r2SCAN+rVV10 run on hexagonal barium disilicide in P6/mmm finished: net moment = 0.0 μB per atom
r²SCAN run on monoclinic BiHfF₇ in P2₁ finished: net moment = 0.0 μB per atom
PBE run on orthorhombic KBa₄Au₅ in Cmcm finished: net moment = 0.0 μB per atom
r²SCAN run on cubic IrInSn in F4̄3m finished: net moment = 0.0 μB per atom
PBEsol run on orthorhombic TiSnSb in Pnma finished: net moment = 0.0 μB per atom
r²SCAN run on RbIO3 in R3m finished: net moment = 0.0 μB per atom
optB86b-vdW run on trigonal BiSbBr₆ in P312 finished: net moment = 0.0 μB per atom
r2SCAN+rVV10 run on AgTe3 in P4/mmm finished: net moment = 0.0 μB per atom